Simulation summary

Task: estimate the r²SCAN+U+rVV10 result for triclinic TiMoSiO4(PO4)2 (P-1, No. 2).
Answer: E_form -2.54 eV atom⁻¹

Task: estimate the r²SCAN result for rhombohedral Li2Ni2Ga3 (R-3m, No. 166).
Answer: E_form -0.30 eV atom⁻¹